First-principles data

cubic intermetallic TiMnIr2 in Fm-3m | DFT-r2SCAN | net magnetic moment μ 1.23 Bohr magnetons per atom
AuCr7N16 in Amm2 | DFT-r2SCAN | ρ 6.12 g/cc | signed distance to the hull of all other phases (positive above) 496 meV atom⁻¹ | cohesive energy (E_coh) 4.36 eV atom⁻¹ | Fermi-level density of states 0.31 per eV per atom
orthorhombic scandium iridium oxide Sc3IrO in Cmcm, (130) slab | r2SCAN+rVV10 | work function 3.68 eV
orthorhombic ScGa(PO4)2 in Pmc21 | r2SCAN+U | net magnetic moment μ 0.00 Bohr magnetons per atom
Nb4Fe4Si7 in I4/mmm, (301) surface | DFT-r2SCAN | work function 4.55 eV
hexagonal intermetallic MgZr6Pb in P-6m2, (0001) slab | the study of adsorption in BEEF-vdW (on RPBE's structures) | standard deviation of the hydrogen adsorption energy over the BEEF-vdW ensemble 0.09 eV
monoclinic Rb2GeS3 in C2/m, (010) slab | DFT-r2SCAN | surface formation energy 0.17 J/m^2
rhombohedral MgHfO3 (magnesium hafnate) in R3c, neutral missing oxygen atom | DFT-r2SCAN | change in net magnetic moment per vacancy 0.00 μB
ZnBe3Se4 in P-43m, Na on Zn's site | the study of a defect (r2SCAN, against HSE06's band edges, with one trapped carrier's self-interaction removed) | ΔHf of the defect at EF = E_VBM + Eg/2 in its most favorable growth limit 0.84 eV
monoclinic cadmium vanadium selenide Cd31VSe32 in C2/m | DFT-r2SCAN | ρ 6.87 g/cc | signed distance to the hull of all other phases (positive above) 104 meV atom⁻¹ | cohesive energy (E_coh) 2.52 eV atom⁻¹ | Fermi-level density of states 0.10 per eV per atom
cubic Cs16Ag8YSc7Br48 in Fm-3m | HSEsol | mean atomic volume 32.6 A^3/atom
monoclinic Cu2SiSe3 in Cc | DFT-r2SCAN | formation enthalpy -0.35 eV atom⁻¹